DFT results

r²SCAN gives Ca1 N3 Nd3 O1 (P4/mmm, no. 123) a mass per unit volume of 6.68 g/cm3 and a decomposition energy (negative if stable) of 35 meV/atom.
r²SCAN predicts that O8 Rb1 Sc1 W2 (P-3m1, no. 164) has a mass per unit volume of 4.68 g/cm3, a decomposition energy (negative if stable) of 6 meV/atom and a cohesive energy of the solid of 6.31 eV atom⁻¹.
PBEsol gives Li7PbSi2 (Cmmm) a mass per unit volume of 3.33 g/cm3 and a total density of states (TDOS) at EF of 0.20 per eV per atom.
r²SCAN predicts that VO2F (P1) has a mass per unit volume of 3.40 g/cm3 and a cohesive energy of the solid of 5.45 eV atom⁻¹.
r²SCAN gives Ag1 C2 N2 Tl1 (P4/mmm, no. 123) a mass per unit volume of 4.82 g/cm3, a decomposition energy (negative if stable) of 348 meV/atom and a cohesive energy of the solid of 4.62 eV atom⁻¹.
r²SCAN gives ScAgBe4 (Cmmm) a mass per unit volume of 4.35 g/cm3, a cohesive energy of the solid of 3.81 eV atom⁻¹ and a total density of states (TDOS) at EF of 0.374 per eV per atom.
PBEsol predicts that Ag2 Pd1 (I4/mmm, no. 139) has a mass per unit volume of 11.25 g/cm3 and a total density of states (TDOS) at EF of 0.37 per eV per atom.
r2SCAN+rVV10 gives Mg1 O4 Zn3 (Pmn21, no. 31) a mass per unit volume of 5.04 g/cm3 and a cohesive energy of the solid of 4.26 eV atom⁻¹.
r²SCAN predicts that Ga1 In1 S2 (P63mc, no. 186) has a mass per unit volume of 4.14 g/cm3, a decomposition energy (negative if stable) of 37 meV/atom and a cohesive energy of the solid of 3.49 eV atom⁻¹.
r2SCAN+rVV10 predicts that B1 O6 Ta1 Zr1 (R3, no. 146) has a mass per unit volume of 6.23 g/cm3, a decomposition energy (negative if stable) of 158 meV/atom and a cohesive energy of the solid of 7.29 eV atom⁻¹.
r²SCAN gives Ag1 Bi1 Tl3 (Amm2, no. 38) a mass per unit volume of 10.90 g/cm3, a decomposition energy (negative if stable) of 122 meV/atom, a cohesive energy of the solid of 2.18 eV atom⁻¹ and a total density of states (TDOS) at EF of 0.44 per eV per atom.
r²SCAN gives LaAu2Cd2 (I4/mmm) a mass per unit volume of 10.72 g/cm3, a decomposition energy (negative if stable) of -8 meV/atom, a cohesive energy of the solid of 3.19 eV atom⁻¹ and a total density of states (TDOS) at EF of 0.51 per eV per atom.
r²SCAN gives NaMgBO3 (C2/m) a mass per unit volume of 2.97 g/cm3, a decomposition energy (negative if stable) of -4 meV/atom and a cohesive energy of the solid of 5.54 eV atom⁻¹.
PBE gives Au1 Sr2 (I4/mmm, no. 139) a mass per unit volume of 5.66 g/cm3, a decomposition energy (negative if stable) of 59 meV/atom, a cohesive energy of the solid of 2.61 eV atom⁻¹ and a total density of states (TDOS) at EF of 0.91 per eV per atom.
r2SCAN+rVV10 gives Br5 Ge1 Mg2 P1 (P3m1, no. 156) a mass per unit volume of 3.90 g/cm3, a decomposition energy (negative if stable) of 28 meV/atom and a cohesive energy of the solid of 3.29 eV atom⁻¹.
r2SCAN+rVV10 predicts that H4 Li2 Pd1 (Cmce, no. 64) has a mass per unit volume of 3.29 g/cm3, a decomposition energy (negative if stable) of 14 meV/atom and a cohesive energy of the solid of 2.78 eV atom⁻¹.
r²SCAN predicts that Mg1 O4 Se1 (Cmcm, no. 63) has a mass per unit volume of 3.83 g/cm3, a decomposition energy (negative if stable) of -70 meV/atom and a cohesive energy of the solid of 4.17 eV atom⁻¹.
r²SCAN gives Bi4Ti3O12 (Cc) a mass per unit volume of 7.96 g/cm3, a decomposition energy (negative if stable) of -14 meV/atom and a cohesive energy of the solid of 5.30 eV atom⁻¹. When Bi4Ti3O12 (orthorhombic, Aea2) is measured, the density is 7.85 g/cm³.
r2SCAN+rVV10 gives KMnOBr2 (P4/mbm) a mass per unit volume of 4.18 g/cm3, a decomposition energy (negative if stable) of 208 meV/atom and a cohesive energy of the solid of 3.62 eV atom⁻¹.
r2SCAN+rVV10 gives As2 Ra1 Zn2 (I4/mmm, no. 139) a mass per unit volume of 7.15 g/cm3, a decomposition energy (negative if stable) of 6 meV/atom and a cohesive energy of the solid of 3.01 eV atom⁻¹.
r²SCAN gives As4 Cu1 Ga1 Ge1 Si1 (I-4, no. 82) a mass per unit volume of 5.14 g/cm3 and a cohesive energy of the solid of 3.53 eV atom⁻¹.
r2SCAN+rVV10 gives Cd2 Cu1 In1 Se4 (I-42m, no. 121) a mass per unit volume of 5.69 g/cm3, a decomposition energy (negative if stable) of 8 meV/atom and a cohesive energy of the solid of 3.15 eV atom⁻¹.
r²SCAN predicts that langbeinite-type Rb2Mg2W3O12 has a mass per unit volume of 5.04 g/cm3, a decomposition energy (negative if stable) of 12 meV/atom and a cohesive energy of the solid of 5.85 eV atom⁻¹.
r²SCAN gives Li2 Tl1 (Cmcm, no. 63) a mass per unit volume of 6.38 g/cm3, a decomposition energy (negative if stable) of -8 meV/atom, a cohesive energy of the solid of 2.02 eV atom⁻¹ and a total density of states (TDOS) at EF of 0.27 per eV per atom.
r²SCAN gives B2 Rh3 Y1 (P6/mmm, no. 191) a mass per unit volume of 8.86 g/cm3, a cohesive energy of the solid of 6.22 eV atom⁻¹ and a total density of states (TDOS) at EF of 0.368 per eV per atom.
r²SCAN predicts that Mg4Pt3Sb4 (I-42m) has a mass per unit volume of 7.99 g/cm3, a cohesive energy of the solid of 3.77 eV atom⁻¹ and a total density of states (TDOS) at EF of 0.424 per eV per atom.
r²SCAN predicts that half-Heusler ScAuSn (F-43m, no. 216) has a mass per unit volume of 8.87 g/cm3, a decomposition energy (negative if stable) of -167 meV/atom and a cohesive energy of the solid of 4.42 eV atom⁻¹.
r²SCAN gives Li2 S3 U1 (C2/m, no. 12) a mass per unit volume of 4.79 g/cm3, a decomposition energy (negative if stable) of -25 meV/atom, a cohesive energy of the solid of 4.61 eV atom⁻¹ and a total density of states (TDOS) at EF of 0.17 per eV per atom.
PBE predicts that As1 Li2 Mg1 (F-43m, no. 216) has a mass per unit volume of 2.61 g/cm3, a decomposition energy (negative if stable) of 284 meV/atom, a cohesive energy of the solid of 2.28 eV atom⁻¹ and a total density of states (TDOS) at EF of 0.65 per eV per atom.
r²SCAN predicts that Ba1 Cu2 Sr1 (P63mc, no. 186) has a mass per unit volume of 4.38 g/cm3, a decomposition energy (negative if stable) of 4 meV/atom, a cohesive energy of the solid of 2.96 eV atom⁻¹ and a total density of states (TDOS) at EF of 0.43 per eV per atom.
r2SCAN+rVV10 predicts that Ag1 Nb1 S1 Se1 (R-3m, no. 166) has a mass per unit volume of 6.68 g/cm3, a cohesive energy of the solid of 4.71 eV atom⁻¹ and a total density of states (TDOS) at EF of 0.118 per eV per atom.
r²SCAN gives Ge1 Li2 Sn1 (P4/mmm, no. 123) a mass per unit volume of 4.70 g/cm3, a decomposition energy (negative if stable) of 39 meV/atom, a cohesive energy of the solid of 2.85 eV atom⁻¹ and a total density of states (TDOS) at EF of 0.30 per eV per atom.